Task: estimate the LDA result for 1T-HfS2 in No. 164 (uniaxially strained by +1% along [11-20]).
Answer: total energy per atom referenced to zero strain 0.739 meV/atom and uniaxial stress (tension positive) 1.423 GPa

Task: estimate the PBE+D3 result for ClHg2P in No. 160.
Answer: D(E) averaged from about 0.2 eV below to about 0.2 eV above E_F 0.158 states/eV per atom and Fermi velocity averaged over the Fermi surface 3.663 10⁵ m/s

Task: estimate the PBE result for O6PbSr2Ti in No. 99 (+1% strain along [100], no Poisson relaxation).
Answer: directional harmonic mean hole mass ⟨1/m_h*⟩⁻¹ 1.561 mₑ

Task: estimate the PBEsol result for Ni4Pd3Si in No. 6.
Answer: density 9.962 g cm⁻³, mean NN distance 2.406 Å, lattice constant a 4.653 Å, length of lattice vector b 4.110 Å, lattice parameter c 5.106 Å and ∠(a, c) of the conventional cell 96.41 °

Q: What does PET-OMat-S (machine-learned potential) give for zinc-blende GaSb in F-43m (-1.6% uniaxial strain along [001])?
A: The average volume per atom is 29.8 Å3/atom.

Task: estimate the r²SCAN result for a 2D sheet of S8Sn2TiZr (both in-plane lattice constants changed by +3%).
Answer: electron affinity χ 6.36 eV

Task: estimate the PBE+D3(BJ) result for AgAuBr2O8 in No. 160.
Answer: lattice constant a 6.418 Å, lattice parameter c 26.30 Å, density 3.147 g cm⁻³ and mean NN distance 1.764 Å

Q: What does PBE0@PBE give for Mg4PBr5 in P-62m?
A: The theoretical electronic band gap is 3.50 eV.

Task: estimate the r²SCAN result for NaTl-type CdLi.
Answer: D(E) averaged from about 0.2 eV below to about 0.2 eV above E_F 0.313 states/eV per atom and Fermi velocity averaged over the Fermi surface 10.88 10⁵ m/s

Q: What does LDA give for AlC2LiO6 in No. 148?
A: The average volume per atom is 8.3 Å3/atom.

Q: What does WC give for CNSn2Zr4 in No. 164?
A: The D(E) averaged from about 0.2 eV below to about 0.2 eV above E_F is 0.407 states/eV per atom.

Q: What does SevenNet-0 (machine-learned potential) give for Hf5ZrN6 in P-6m2 (at 16 GPa)?
A: The average volume per atom is 11.2 Å3/atom.

Task: estimate the PET-OMat-S (machine-learned potential) result for Al4AsSb3 in Cmmm.
Answer: average volume per atom 21.4 Å3/atom

Task: estimate the PBE result for AlLa2O6Y in No. 187.
Answer: m_e* 0.45 mₑ

Q: What does WC give for a 2D sheet of SSeTi?
A: The D(E) averaged from about 0.2 eV below to about 0.2 eV above E_F is 0.266 states/eV per atom.

Q: What does PBEsol give for BaCaO6Ti2 in No. 123 (+1.5% isotropic strain within the (001) plane) (remark: doubtful)?
A: The directional harmonic mean hole mass ⟨1/m_h*⟩⁻¹ is 1.191 mₑ.

Task: estimate the LDA result for AgOScSe in No. 25 (P = 2 GPa) (remark: doubtful).
Answer: Fermi velocity averaged over the Fermi surface 5.232 10⁵ m/s

Task: estimate the PBEsol result for As6Ga2In5P in No. 160 (+1.5% isotropic strain within the (0001) plane).
Answer: lattice constant a 4.263 Å, lattice parameter c 71.54 Å, density 5.282 g cm⁻³, mean NN distance 2.558 Å, shortest bond length from As to its first coordination sphere 2.455 Å and distance from arsenic to the furthest atom in its first coordination sphere 2.642 Å

Q: What does MACE-MPA-0 (machine-learned potential) give for GeHfMg4O8 in No. 156?
A: The Hill-averaged shear modulus G_H is 33.50 GPa, the Young's modulus E in the Hill approximation is 90.37 GPa, the elastic modulus C11 is 139.9 GPa, the elastic modulus C12 is 72.40 GPa, the elastic modulus C13 is 55.34 GPa and the elastic modulus C33 is 276.0 GPa.

Task: estimate the PET-OMat-S (machine-learned potential) result for Al2AsGa2N3 in No. 6.
Answer: formation energy per atom -0.53 eV per atom

Q: What does PBEsol give for C2MoZr in No. 123 (lattice fixed to that of TaMoC2)?
A: The bulk elastic modulus is 376 GPa.

Experimentally, HfO2 (phase not stated) has a formation enthalpy of -271 kcal/mol (298 K).
Task: estimate the PBE result for anatase HfO2 in No. 141 (remark: doubtful: it includes the strain energy of another functional's geometry).
Answer: formation energy per atom -3.60 eV per atom

Q: What does PBE+D3(BJ) give for BiSbTe3 in No. 160?
A: The average volume per atom is 32.6 Å3/atom.

Q: What does PET-MAD-S 1.6 (machine-learned potential) give for double perovskite LiO6ReSr2 in No. 225 (uniaxially strained by +2% along [111])?
A: The total energy per atom referenced to zero strain is 2.642 meV/atom and the uniaxial stress (tension positive) is 3.523 GPa.